Formula	Space group	System	Functional	Result
Hf₂CN₄	P-3m1	point defect Ni_Hf, chemical potentials set by the host's decomposition products	r²SCAN with HSE06 band edges	defect formation energy at the valence band maximum (q = +2) 3.00 eV; defect formation energy at the valence band maximum (q = +1) 3.25 eV; defect formation energy at the valence band maximum (q = 0) 3.67 eV; defect formation energy at the valence band maximum (q = -1) 4.74 eV; defect formation energy at the valence band maximum (q = -2) 6.28 eV; defect formation energy at the valence band maximum (q = -3) 9.28 eV
WSrON₂	P1	point defect Nb_W, 1a position, fractional coordinates 0.64, 0.62, 0.11, equilibrated with the crystal's decomposition phases	r²SCAN with HSE06 band edges	defect formation energy at the valence band maximum (q = 0) 1.69 eV; defect formation energy at the valence band maximum (q = -1) 1.69 eV